{"formula": "Ag6Ge4Si6P12S", "sg": "I-43m", "case": "temperature: 900, bands: hse06, carriers: holes, doping: 19", "xc": "r2SCAN's bands fitted to HSE06's (with spin-orbit coupling)", "bandgap of the input band structure (HSE06 with SOC) [eV]": 1.44}
{"formula": "gallium monoxide", "sg": "Imm2", "xc": "r²SCAN", "volume [Å3/atom]": 15.3}